DFT results

MACE-MPA-0+D3(BJ) (machine-learned potential) run on TiSiO4 (space group I4_1md) finished: bulk elastic modulus = 258 GPa
HSEsol run on CdV2O6 (space group Fm-3m) finished: calculated electronic band gap = 0.88 eV
vdW-DF-C09 run on Al5GaN6 (space group P31m) finished: calculated electronic band gap = 3.86 eV
GGA-PBE run on PdPtS2 (space group P-3m1) finished: N(E) within ~0.2 eV of EF = 0.397 states/eV per atom
GGA-PBE run on CsCl-type CoAl finished: configurational energy (R-3m ordering taken as zero) = -348.4 meV/atom
vdW-DF2 run on BaAlSn (space group P-6m2) finished: min. optical phonon freq. at Γ (imag. as negative) = -90.27 cm-1
GGA-PBEsol run on L10 FePt (space group P4/mmm) finished: calculated electronic band gap = 0.00 eV
GGA-PBE run on CdHgZnS3 (space group P3m1), +2% biaxial strain in the (0001) plane, other dimensions held (remark: without LO-TO splitting) finished: highest phonon wavenumber at q = 0 (without LO–TO splitting) = 293 cm-1
GGA-PBE run on Li2AgAlN2 (space group Pmn2_1), at 6 GPa finished: electron effective mass = 0.32 m0
r²SCAN run on MgCu4S5 (space group I-4) finished: N(E) within ~0.2 eV of EF = 0.716 states/eV per atom
r2SCAN+D3(BJ)-ATM run on Al3P2As (space group Imm2) finished: Hill-averaged shear modulus GH = 49.52 GPa, Young's modulus E in the Hill approximation = 125.0 GPa, Poisson's ratio (Hill) = 0.262, estimated Vickers hardness (empirical correlation) = 7.478 GPa, polycrystalline longitudinal elastic wave velocity vl = 7.329 km s⁻¹
r²SCAN run on Na4NiTeO6 (space group P-1) finished: net spin moment = 0.17 μB per atom
PBE+D3(BJ) run on W2MoReS8 (space group Cm), +2% biaxial strain in the (100) plane finished: N(E) within ~0.4 eV of EF = 0.247 states/eV per atom, energy relative to the unstrained structure = 9.600 meV/atom, mean biaxial stress (tension positive) = 4.395 GPa
rigid-ion Morse (force field) run on TiGeO4 (space group Cmmm), +0.8% biaxial strain in the (001) plane finished: energy relative to the unstrained structure = 1.750 meV/atom, mean biaxial stress (tension positive) = 3.482 GPa
GGA-PBEsol run on ordered Sn0.5Ge0.5 (space group P3m1), +1.2% biaxial strain in the (0001) plane finished: average volume per atom = 29.1 Å^3/atom
GGA-PBE run on HfSnO4 (space group Cmmm), +1.6% biaxial strain in the (010) plane finished: one-third of the trace of the high-frequency dielectric tensor = 4.567
GGA-PBE run on Co2Te3 (space group R-3) (remark: doubtful) finished: heat of formation = -0.17 eV/atom
GGA-PBE run on Li4AgCl5 (space group R-3m) finished: heat of formation = -1.55 eV/atom
PW91 run on Nb2CSi (space group Pmmn) finished: N(E) within ~0.2 eV of EF = 0.553 states/eV per atom
GGA-PBE run on Sc10FeSnGe6 (space group P-31m) finished: a = 8.295 Å, cell length c = 5.955 Å
LDA run on NiPS3, atomically thin sheet, +3% biaxial strain in its plane (remark: doubtful; without LO-TO splitting) finished: highest phonon wavenumber at q = 0 (without LO–TO splitting) = 499 cm-1
GGA-PBEsol run on In2GaPAs2 (space group Cm) finished: heat of formation = -0.23 eV/atom
r2SCAN+D3(BJ) run on ordered Mg0.5Zn0.5Cl2 (space group P-4m2), +1% uniaxial strain along [110] finished: energy relative to the unstrained structure = 0.112 meV/atom, uniaxial stress (tension positive) = 0.155 GPa
revPBE run on AgCd (space group P-6m2) finished: N(E) within ~0.2 eV of EF = 0.320 states/eV per atom, mean magnitude of the group velocity on the Fermi surface = 12.61 10⁵ m/s, Hill-averaged shear modulus GH = 22.89 GPa, Young's modulus E in the Hill approximation = 61.86 GPa, elastic stiffness c11 = 90.98 GPa, elastic stiffness c12 = 59.06 GPa
HSE run on ordered Sc0.25In0.75N (space group Pm) finished: calculated electronic band gap = 1.69 eV
GGA-PBE run on Ga2AlP2As (space group P3m1) finished: elastic stiffness c13 = 33.33 GPa, elastic stiffness c33 = 153.0 GPa, elastic stiffness c44 = 40.91 GPa, Poisson's ratio (Hill) = 0.236, estimated Vickers hardness (empirical correlation) = 7.005 GPa, polycrystalline longitudinal elastic wave velocity vl = 5.903 km s⁻¹
MACE-MPA-0 (machine-learned potential) run on TiOTe (space group P3m1) finished: heat of formation = -1.77 eV/atom
GGA-PBE run on TaV3O8 (space group Cmmm), -0.8% biaxial strain in the (100) plane (remark: doubtful: the average over energy may be far from the value at the Fermi level itself, and can even change the other way) finished: N(E) within ~0.4 eV of EF = 0.391 states/eV per atom, spin polarization near the Fermi level = 94.76 %
PET-OMat-S (machine-learned potential) run on ordered W0.5Mo0.5O3 (space group P4/nmm), -3% biaxial strain in the (001) plane finished: average volume per atom = 14.2 Å^3/atom
HSE06@PBE run on K2AgSbI6 (space group Fm-3m), at 2 GPa finished: calculated Eg (direct) = 2.055 eV
r2SCAN+rVV10 run on ordered As2Se0.5S0.5 (space group P-3m1) finished: average volume per atom = 21.8 Å^3/atom
GGA-PBEsol run on 2H-SiC (space group P63mc) finished: a = 3.075 Å, cell length c = 5.047 Å, mass per unit volume = 3.221 g/cm3, nearest-neighbor distance averaged over all atoms = 1.883 Å, distance from carbon to the closest atom in its first coordination shell = 1.883 Å, distance from carbon to the furthest atom in its first coordination sphere = 1.897 Å; vs experimental value: a = 3.08 Å (2H, approximate value), density = 3.2 g/cm³ (2H wurtzite, single crystal, X-ray density, X-ray diffraction)